DFT results

According to DFT-LDA, a Li(Na) center in NaNbO3 (sodium niobate) (#161) (1 out of 8) (remark: doubtful) has a substitution energy E_sub of -0.1 eV.
At the DFT (PBEsol) level, a S(Se) center (site 1 of 2) in Cd3Se2Te (#156) (1 out of 18) shows a substitution energy E_sub of -0.1 eV.
At the SevenNet-0 (machine-learned potential) level, a Hf(Ti) center in Zr3Ti2Si3 (#193) (1 out of 8) shows a substitution energy E_sub of 0.3 eV.
According to DFT (PBE), a Bi(Te) center in MoSeTe (#187) (1 out of 8) (remark: doubtful: it includes the strain energy of another functional's geometry) has a substitution energy E_sub of 1.2 eV.
According to MACE-MPA-0 (machine-learned potential), a Pb(Sb) center in Ba2AgSb (#225) (1 out of 8) has a substitution energy E_sub of 1.0 eV.
At the DFT (PBE) level, a Bi(Ru) center in orthorhombic ruthenium ditelluride (1 out of 8) shows a substitution energy E_sub of 2.9 eV.
At the PBE+D3(BJ) level, a P(Te) center in CdI2-type rhodium ditelluride (1 out of 18) shows a substitution energy E_sub of 0.8 eV.
According to MACE-MPA-0 (machine-learned potential), a Cl(Br) center (site 2 of 2) in SbBr3 (antimony tribromide) (#12) (1 out of 24) (remark: doubtful: it includes the strain energy of another functional's geometry) has a substitution energy E_sub of -0.2 eV.